| Crystal | System | Method | Remark | Average F–Mo ICOHP of added F bonded to 2 Mo [eV] | Mean F-Mo bond order (ICOBI) for added F bonded to 2 Mo |
|---|---|---|---|---|---|
| initially bare Mo(100), after adsorbing 15.2 F per nm² | 0.79 nm² cell | r2SCAN+rVV10 | from a provisional projection; r2SCAN+rVV10's magnetism here may be an artefact | -2.93 | 0.33 |